{"compound": "AsP5", "space_group": "Cm", "system": "germanium incorporated on the phosphorus sublattice, site 2a at 0.04 0 0.49", "method": "DD-RSH-CAM", "transition level above valence band (0/-1) [eV]": 0.05, "transition level below conduction band (0/-1) [eV]": 0.67}